Calculated properties

Within HSE06+BSE, NaN3 (R-3m) is found to have an electron–hole binding energy of the lowest direct excitonic state of 3.669 eV.
Within DFT-PBEsol, ordered In0.5Ga0.5As0.25P0.75 (P3m1, no. 156) (remark: doubtful: the gap is so narrow that the bands may be crossed or inverted) is found to have a calculated electronic band gap of 0.1 eV.